CaGdO2 (R-3m, rhombohedral) | r2SCAN meta-GGA | modulus of rigidity 82 GPa | Young's modulus 205 GPa
ZnAl2Te4 (I-4) | r2SCAN+rVV10 | modulus of rigidity 23 GPa | Young's modulus 56 GPa
Sc4P3S (Cmmm) | r2SCAN+rVV10 | modulus of rigidity 76 GPa | Young's modulus 183 GPa
HgPo (Fm-3m, cubic) | r2SCAN+rVV10 | modulus of rigidity 17 GPa | Young's modulus 46 GPa
Re2SbO6 (C2/c) | r2SCAN meta-GGA | modulus of rigidity 100 GPa | Young's modulus 249 GPa
CuCd2 (Fddd, orthorhombic) | r2SCAN meta-GGA | modulus of rigidity 22 GPa | Young's modulus 60 GPa
Mg4Ga2N (I41/amd, tetragonal) | r2SCAN meta-GGA | modulus of rigidity 62 GPa | Young's modulus 146 GPa
half-Heusler YPtSb | r2SCAN meta-GGA | modulus of rigidity 53 GPa | Young's modulus 136 GPa
Sc12Ni6In (Im-3, cubic) | r2SCAN meta-GGA | modulus of rigidity 37 GPa | Young's modulus 96 GPa
HgSnSe (Cmme, orthorhombic) | r2SCAN+rVV10 | modulus of rigidity 11 GPa | Young's modulus 30 GPa
LaInO (P4/nmm, tetragonal) | r2SCAN meta-GGA | modulus of rigidity 15 GPa | Young's modulus 41 GPa
CdGa2Se4 (I4/m, tetragonal) | r2SCAN+rVV10 | modulus of rigidity 13 GPa | Young's modulus 33 GPa
CdGaPS (R3m, rhombohedral) | r2SCAN+rVV10 | modulus of rigidity 34 GPa | Young's modulus 88 GPa
CaHfPt2 (P4/mmm, tetragonal) | r2SCAN meta-GGA | modulus of rigidity 43 GPa | Young's modulus 114 GPa
ordered Mg0.5Hg0.5Se (P-4m2, tetragonal) | r2SCAN+rVV10 | modulus of rigidity 14 GPa | Young's modulus 40 GPa
spinel CdCr2O4 | r2SCAN+U | modulus of rigidity 60 GPa | Young's modulus 162 GPa